DFT results

ordered TaAs₀.₅P₀.₅ [Imm2], superlattice, 3/3 stacking by r²SCAN => average distance from As to its 6 nearest neighbors 2.600 Å
Y₃PSbAs [Pmmn], superlattice, 2/2 stacking by r²SCAN => average distance from As to its 6 nearest neighbors 2.917 Å